Simulation summary

Compound; Case; Functional; Remark; Reaction energy for separately adsorbed reactants and products [eV]
reaction SiI* + H* → HI* + Si* on Si-terminated NiSi2(111) precovered with 15.6 Si per nm²; supercell area of 1.15 nm²; optB88-vdW//rev-vdW-DF2; "not checked against measurements; the surface itself rearranges; an adsorbed state may be short-lived"; 1.35